Calculated properties

tetragonal Ba<sub>2</sub>CoSi<sub>2</sub>O<sub>7</sub>, ion: Cu, by: interstitial, directions: 3; HSE06 (on a learned potential's structures, which DFT didn't relax again where its forces were small, with any size correction from that potential's own relaxations, and in HSE06's lattice) (remark: here with no correction for the supercell's size); migration barrier for interstitial Cu in all three directions, by HSE06 0.59 eV
ordered Ga<sub>0.5</sub>Al<sub>0.5</sub>N in P3m1, trigonal, ion: Cu, by: interstitial, directions: 3; HSE06 (on a learned potential's structures, which DFT didn't relax again where its forces were small, with any size correction from that potential's own relaxations, and in HSE06's lattice); migration barrier for interstitial Cu in all three directions, by HSE06 1.3 eV